non-crystalline SiO2 carrying 4.1 Si-CH3 moieties per nm², etch step (*O)3Si(CH3) + HF(g) → (*O)2SiF(CH3) + *OH (HF breaking the Si-O back bond), Si site with initial Si-O bond lengths of 1.61, 1.64 and 1.66 Å and Si-C of 1.84 Å, cleavage of the 1.66 Å bond, 1.45 nm² surface cell by HSE06-D3(BJ)//r2SCAN+rVV10 with a ωB97M-V cluster correction (remark: not checked against measurements; one patch of a glass that a learned potential made; one site of one small amorphous model) → pre-reaction adsorption energy (negative = favorable) -0.39 eV
bare Al2O3(0001) (α phase), reaction NH3 → NH2* + H* (dissociative adsorption), lateral cell area of 1.37 nm² by RPBE//r2SCAN+rVV10 (remark: not checked against measurements) → adsorption energy prior to reaction, negative for binding -1.33 eV, reaction energy relative to the separated reactants -0.51 eV, reaction energy at the most stable site found, from separated reactants to product -0.76 eV
Si(100)-2×1 covered by NH2 and H (one each per dimer), same-side NH2 arrangement along the dimer row, reaction N-H* + MoO2Cl2 → N-MoO2Cl* + HCl (first ligand exchange), lateral cell area of 1.18 nm² by rev-vdW-DF2//r2SCAN+rVV10 (remark: not checked against measurements) → adsorption energy prior to reaction, negative for binding -1.07 eV, reaction energy after desorption of the gaseous product, relative to the separated reactants -0.01 eV, E(adsorbed products) − E(separated reactants), before desorption -0.87 eV, energy needed to release the adsorbed product into the gas phase 0.86 eV
otherwise clean GaAs(001)-c(4×4)α, reaction PH3(g) + CH3* → PH2* + CH4(g) (exchange with a surface group; the molecule's H atom bonds to the surface group's C atom, and the rest of the molecule stays on the surface) at a surface Ga atom, a neighbouring As bears H, the dimer is the middle one of its block, 1.28 nm² cell by HSE06-D3(BJ)//r2SCAN+rVV10 (remark: not checked against measurements) → adsorption energy prior to reaction, negative for binding -0.80 eV, reaction energy after desorption of the gaseous product, relative to the separated reactants 0.13 eV, E(adsorbed products) − E(separated reactants), before desorption -0.10 eV, energy needed to release the adsorbed product into the gas phase 0.23 eV
otherwise clean (11-20)-oriented GaN surface, reaction NH3(g) + H* → NH2* + H2(g) (exchange with a surface group; the molecule's H atom bonds to the surface group's H atom, and the rest of the molecule stays on the surface) at a surface Ga atom, lateral cell area of 1.14 nm² by r2SCAN+rVV10 (remark: not checked against measurements) → adsorption energy prior to reaction, negative for binding -1.92 eV, reaction energy after desorption of the gaseous product, relative to the separated reactants -0.16 eV, E(adsorbed products) − E(separated reactants), before desorption -0.24 eV, energy needed to release the adsorbed product into the gas phase 0.08 eV
clean Si(001)-2×1, with its top three layers of Ge, reaction Si2H6(g) → SiH3* + SiH3* (dissociative adsorption; the two halves go to the two atoms of one dimer) at whichever two nearby dimer atoms give the lowest path (bare Ge and bare Ge), 2.36 nm² cell by HSE06-D3(BJ)//r2SCAN+rVV10 (remark: not checked against measurements) → adsorption energy prior to reaction, negative for binding -0.74 eV, reaction energy relative to the separated reactants -2.12 eV
amorphous InGaZnO4 with a surface OH concentration of 6.9 per nm², reaction O-Sn(iPr)(NMe2)2* + H2O → O-Sn(iPr)(NMe2)(OH)* + HNMe2 (co-reactant's ligand exchange; following O-H* + Sn(iPr)(NMe2)3 → O-Sn(iPr)(NMe2)2* + HNMe2; the grafted Sn is bonded to two O of the surface), lateral cell area of 1.16 nm² by r2SCAN+rVV10 (remark: not checked against measurements; one patch of a glass that a learned potential made) → adsorption energy prior to reaction, negative for binding -0.87 eV, reaction energy after desorption of the gaseous product, relative to the separated reactants -0.29 eV, energy of reaction from isolated reactants to isolated products, at the best site identified -0.48 eV, E(adsorbed products) − E(separated reactants), before desorption -0.68 eV, energy needed to release the adsorbed product into the gas phase 0.39 eV
Cl/Ge(001)-(2×1), reaction SiH4(g) + Cl* → H* + SiH3Cl(g) (exchange with a surface group; the two bonds swap partners) at a surface Ge atom, lateral cell area of 2.56 nm² by HSE06-D3(BJ)//r2SCAN+rVV10 (remark: not checked against measurements) → adsorption energy prior to reaction, negative for binding -0.17 eV, reaction energy after desorption of the gaseous product, relative to the separated reactants -0.20 eV, E(adsorbed products) − E(separated reactants), before desorption -0.42 eV, energy needed to release the adsorbed product into the gas phase 0.22 eV